| crystal | space group | theory | calculated GLLB-SC direct–fundamental gap difference [eV] |
|---|---|---|---|
| barium niobium tungsten selenide (BaNb₂WSe₆) | P6̄2m | GLLB-SC | 0.00 |
| scheelite-type ReTlO₄ | - | GLLB-SC | 0.06 |